Computed values

[r²SCAN] beta-Si3N4 (P63/m), Hf on Si's site next to Mg on Si's site, charge 0 (remark: such values missed their lab check): initial-state N 1s binding-energy shift from the perfect crystal (one atom 3.2 Å from the defect's centre) = 0.83 eV, initial-state N 1s binding-energy shift from the perfect crystal (one atom 3.3 Å from the defect's centre, the 3rd highest in value of 3 sorts there) = -1.80 eV, initial-state N 1s binding-energy shift from the perfect crystal (one atom 3.3 Å from the defect's centre, the 2nd highest in value of 3 sorts there) = -0.73 eV, initial-state N 1s binding-energy shift from the perfect crystal (one atom 3.3 Å from the defect's centre, the highest in value of 3 sorts there) = 0.35 eV, initial-state Si 2p binding-energy shift from the perfect crystal (one atom 3.4 Å from the defect's centre) = 0.72 eV, initial-state Si 2p binding-energy shift from the perfect crystal (mean over 2 atoms 4.0 Å from the defect's centre) = -0.68 eV
[CCSD(T)//ωB97X-D3(BJ)] gas-phase dissociative electron attachment e⁻ + InMe3(OMe2) → InMe2(OMe2) + CH3⁻ (remark: not checked against measurements): thermochemical threshold energy at 0 K = 2.78 eV
[r2SCAN+rVV10] H-covered InN(0001)-2×2 with N adatoms, reaction H* → H(g) (desorption of a radical) at a surface N adatom, 1.30 nm² cell (remark: not checked against measurements): desorption energy = 4.76 eV
[r2SCAN ΔSCF on r2SCAN+rVV10 geometries] clean α-Al2O3(1-102), surface O atom (bonded to 3 Al, and to C of the adsorbate; 0.2 Å above the adsorbate-free surface's top heavy atom) beside intact adsorbed acetic acid, at a coverage of 0.82/nm² (remark: at best metastable, as a reacted form is lower): core-level O 1s binding energy (from the vacuum level of the adsorbate-free surface, calibrated to one measured line) = 537.33 eV, core-level O 1s binding-energy shift (relative to the substrate's own line) = 1.31 eV, initial-state part of the O 1s shift (relative to the substrate's own line) = 1.35 eV, final-state (screening) part of the O 1s shift (relative to the substrate's own line) = -0.04 eV
[harmonic transition-state theory on optB88-vdW//rev-vdW-DF2] reaction HCOOH* → HCO* + OH* on Ru(10-15) precovered with 1.2 dmbd per nm², 1.69 nm² cell, dmbd: 2,3-dimethylbutadiene (remark: the same calculation in rev-vdW-DF2 missed its lab check on clean surfaces' barriers; an adsorbed state may be short-lived): log10 of the forward rate constant in s⁻¹ (200 °C) = 10.0, log10 of the forward rate constant in s⁻¹ (300 °C) = 10.6, log10 of the forward rate constant in s⁻¹ (400 °C) = 11.0
[DD-PBE0 on HSE06 geometries] cubic boron nitride, B-site Si adjacent to the N vacancy, spin-1/2 center with charge -1 and roughly C1 symmetry: net spin on all the B atoms = 0.60 electrons, net spin on all the N atoms = 0.21 electrons, net spin on all the Si atoms = 0.19 electrons
[PBEsol] alpha-cristobalite SiO2 (101) surface carrying 4.9 × 10¹⁴ single silanols/cm², band of the antisymmetric Si-C stretch of CH3 bonded to Si (mixed with the rock of CH3 bonded to Si; one mode per cell) at the reacting site before the step O-SiMe3* + ZnEt2 → O-ZnEt* + SiMe3Et (earlier: SiMe3(NMe2) binds at O-H and loses NMe2 as HNMe2), simulation cell of 1.6 nm² (remark: not checked against measurements; less sure, as it couples to atoms that were held; rough, from few k-points): infrared intensity (per cell, summed over both in-plane directions) = 5.9 km/mol
[r2SCAN+rVV10] 4H-SiC(0001), with one OH on each top Si atom, band of the antisymmetric C-H stretch of CH3 bonded to N (the lower in wavenumber of 2 such; 7 modes per cell) at the reacting site after the step O-H* + Hf(NMe2)4 → O-Hf(NMe2)3* + HNMe2, 1.0 nm² cell (remark: an idealized termination; the product may have lower forms): harmonic wavenumber of the band's lowest mode = 2935 cm-1, harmonic wavenumber of the band's highest mode = 3025 cm-1
[PBEsol on HSE06 geometries] diamond (carbon), substitutional Al adjacent to substitutional Mg, charge +1, spin 1, about C3v symmetry, nucleus: C with 4 C at 1.51 to 1.55 Å, 1.51 Å from the atom with the most spin, mean of 6 alike: isotropic ¹³C hyperfine coupling a = -3.67 MHz, axial ¹³C hyperfine coupling b (A∥ = a + 2b) = 1.48 MHz, net spin on the atom (in its Voronoi cell) = 0.017 electrons
[r²SCAN] HfZrO4 (HZO) (Pc), Hf-site Al adjacent to O-site F, ferroelectric orthorhombic phase with alternating (001) planes of Hf and Zr, q = -2, at the O site neighboring 2 Hf at 2.04–2.13 Å and 1 Zr at 2.17 Å (remark: such values missed their lab check, which had only other elements): initial-state Zr 3d binding-energy shift from the perfect crystal (one atom 3.3 Å from the defect's centre) = -1.21 eV, initial-state Zr 3d binding-energy shift from the perfect crystal (one atom 3.7 Å from the defect's centre) = -0.50 eV
[r²SCAN] Sn_Cu at the θ-CuAl2(001)/TiN(001) CSL interface with Al termination of the θ-CuAl2, one solute per 0.72 nm² of interface, lattice-matched at 1:4 surface cells with a 0° twist, mismatch strain of 0.3% and 0.3% taken up by TiN (remark: this method missed its lab check; an idealized interface, with no sites tried inside the TiN): Rice-Wang change in the work of separation per solute atom (negative if embrittling) (solute on the CuAl2 fracture surface) = -1.56 eV, change in the work of separation per area (solute on the CuAl2 fracture surface) = -0.35 J/m²
[B2GP-PLYP-D3(BJ)//ωB97X-D3(BJ)] gaseous BCl2(hmds), name: (bis(trimethylsilyl)amino)dichloroborane (remark: not checked against measurements): adiabatic ionization energy = 8.54 eV
[optB88-vdW//rev-vdW-DF2] reaction Ti(N(CH3)2)3(Cp)* → Ti(N(CH3)2)3* + (Cp)* on N/Ti-terminated TiN(100) (remark: this method puts whole depositions too far uphill): reaction energy (each species adsorbed separately) = -1.25 eV
[optB88-vdW//rev-vdW-DF2] BHF2 adsorbate on Pt(111) (remark: the same calculation in rev-vdW-DF2 missed its lab check; some starts fell apart, so it may be short-lived): adsorption energy (negative if bound) = -0.14 eV, formation energy (against HF(g), BH3(g) and H2(g)) = -3.15 eV
[ωB97M-V//ωB97X-D3(BJ)] the gas-phase ion-pair formation e⁻ + WO2(OtBu)2 → WO(OtBu)2⁺ + O⁻ + e⁻ (remark: not checked against measurements): thermochemical threshold energy at 0 K = 12.25 eV
[PBEsol on rescaled r2SCAN geometries] Al3Sc (scandium trialuminide) (Pm-3m), freestanding 0.94-nm-thick (111)-oriented thin film, 4-layer slab at 300 K, current in the [1-21] direction (remark: not checked against measurements): ratio to the bulk's conductivity (at the same constant relaxation time) = 0.372
[rev-vdW-DF2] a-InGaZnO4 with 6.9 surface OH sites per nm², band of the rock of CH3 bonded to C (the 2nd highest in wavenumber of 4 such; one mode per cell) at the reacting site before the step O-AlMe(OiPr)* + H2O → O-Al(OH)(OiPr)* + CH4 (earlier: AlMe2(OiPr) monomer binds at O-H and loses Me as CH4), simulation cell of 1.2 nm² (remark: such values missed their lab check in r2SCAN+rVV10; one small patch, and a learned potential made the glass): harmonic wavenumber = 1097 cm-1
[HSE06 (partly with r2SCAN force constants) + T-matrix and Boltzmann transport] zinc-blende ZnSe (F-43m), N on Se's site, charge -1, no free-carrier scattering, 1e20 defects/cm³ (remark: the same calculation in r2SCAN missed its lab check on dopants that give free carriers): mean phonon-defect scattering rate from the mass change alone (0.5 THz) = 0.017 ns⁻¹, mean phonon-defect scattering rate from the mass change alone (1 THz) = 0.30 ns⁻¹, mean phonon-defect scattering rate from the mass change alone (1.5 THz) = 1.7 ns⁻¹, mean phonon-defect scattering rate from the mass change alone (2 THz) = 7.6 ns⁻¹, mean phonon-defect scattering rate from the mass change alone (3 THz) = 25 ns⁻¹
[HISS] interstitial O near the interface of SiO2 on the polar faces of 4H-SiC (model 3), 0.3 Å into the 4H-SiC from interface 1, the Si face, (0001), of 4H-SiC against SiO2, bonded to 2 Si at charge 0, bonded to 2 Si at charge -2, Fermi level at the VBM of 4H-SiC, against O2 molecules (remark: one site in one model; the defect moves or rebonds away from this site; not checked against measurements): formation energy (charge 0) = 0.78 eV
[r2SCAN molecular dynamics] clean Mo(110) surface after addition of 1.2 F/nm², recoil ejection of Mo from the surface, outward kick perpendicular to the surface on the Mo atom (10 Mo-Mo plus 1 Mo-F surface bonds, 1.48 Å below the top atom), 0.84 nm² supercell at 0 K, one trajectory after 8.21 eV recoil: kinetic energy of the Mo along the normal (at 137.67 fs) = 1.03 eV, kinetic energy of the Mo along the normal (at 176.9 fs) = 0.64 eV, kinetic energy of the Mo along the normal (at 225.93 fs) = 0.43 eV
[HSE06] monoclinic hafnia (P21/c), Hf-site Sr adjacent to Hf-site W, most stable geometry for each charge state (remark: the supercell may bias an open shell's anisotropy; not checked against measurements): slope of the formation energy with tensile biaxial strain in the (001) plane (charge -1, Fermi level at the valence band top) = -202 meV/%, slope of the formation energy with tensile strain under uniaxial stress along [100] (charge -1, Fermi level at the valence band top) = -99 meV/%
[HSE06 on r2SCAN geometries] BP (F-43m) with Te on 6.25% of the P sites (2.7×10²¹ cm⁻³), periodic array of neutral dopants, at the undoped r2SCAN lattice, no spin-orbit coupling (remark: not checked against measurements): Fermi level above the conduction band edge (undoped host with as many electrons in jellium) = 0.486 eV
[HSE06] wurtzite ZnO (P63mc), Os on Zn's site, net spin 2 μB at charge +2 and 3 μB at charge +1, in a metastable form at charge +2 (remark: a lower electronic state was found; the spin is unsure; such energies were too low in their lab check): vertical photoionization energy (electron release from charge +1) = 1.65 eV, vertical emission energy if radiative (hole capture at charge +1) = 0.89 eV
[B3LYP-D4/C-PCM with 12 explicit outer waters] aqueous [Ba(OH)(H2O)6]⁺, capped trigonal prismatic, singlet: mean bond length from Ba to hydroxide = 2.663 Å, mean bond length from Ba to water = 2.838 Å, number of hydrogen bonds donated to the outer waters = 11, number of hydrogen bonds accepted from the outer waters = 7